{"compound": "Pb5ZnS6", "space_group": "P-3m1", "method": "WC", "remark": "doubtful: it includes the strain energy of another functional's geometry", "E_f [eV atom⁻¹]": -0.52}
{"compound": "CuAgMnSiTe4", "space_group": "I-4", "method": "HSE06", "E_f [eV atom⁻¹]": -0.32}
{"compound": "Sr2InO3H", "space_group": "I4mm", "method": "r²SCAN+D3(BJ)", "remark": "doubtful: it includes the strain energy of another functional's geometry", "E_f [eV atom⁻¹]": -2.12}
{"compound": "PbB2SO2F2", "space_group": "Cm", "method": "rVV10", "E_f [eV atom⁻¹]": -2.09}